* tetragonal GaRh2CaGe (I4mm): r²SCAN electrons per atom (filled shells, Ge 4s) 1.4, band centre from the Fermi level (filled shells, Ge 4s) -9.22 eV, electrons per atom (filled shells, Ge 4p) 2.9, band centre from the Fermi level (filled shells, Ge 4p) -3.46 eV
* AgUBr6 (P-31m): r2SCAN+rVV10 field gradient Vzz (Ag) 1.19 ×10²¹ V/m², field gradient's asymmetry (Ag) 0.01, field gradient Vzz (Br) -12.1 ×10²¹ V/m², field gradient's asymmetry (Br) 0.64, quadrupole coupling size (Br) 90.0 MHz, highest NQR line (Br) 48.0 MHz
* Cu3Au-type Pt3Sc: r²SCAN unscreened plasma energy of free electrons 4.95 eV, lowest plasmon 11.65 eV, sunlight absorbed by an opaque piece 43 %, daylight through a 10 nm film 11 %, mean interband ε2 from 800 to 2500 nm 21
* monoclinic V2ULi2S6 (C2/m): r²SCAN electron effective mass 4.20 electron masses
* tetragonal Sn2Ag2Y (I4/mmm): r²SCAN nearest neighbours (Sn–Sn) 2.74 Å, nearest neighbours (Ag–Sn) 2.76 Å, nearest neighbours (Y–Sn) 3.38 Å
* monoclinic NpLaBa2O6 (P2_1/c): r2SCAN+U energy above hull 0.0 meV/atom, density 7.08 g/cm³
* tetragonal AuPd5Mg4 (P4/mmm): r²SCAN plasma frequency 5.58 eV, rms Fermi velocity 8.06 ×10⁵ m/s, resistivity times mean free path 13.5 ×10⁻¹⁶ Ω m², lowest plasma frequency 4.35 eV, highest plasma frequency 6.11 eV, resistivity times mean free path along best axis 11.0 ×10⁻¹⁶ Ω m²
* triclinic C14H16N2S (P-1): r2SCAN+SOC valence spin splitting 0.00 meV, valence spin splitting coefficient α 0.00 eV Å, conduction spin splitting 0.00 meV, conduction spin splitting coefficient α 0.00 eV Å